Calculated properties

[r2SCAN] W diffusion along the Σ13 (510)[001] symmetric tilt grain boundary in bcc Mo (remark: this method missed its lab check; may depend on the cell's width): migration barrier of the W interstitial or interstitialcy (along [1-50]) = 4.04 eV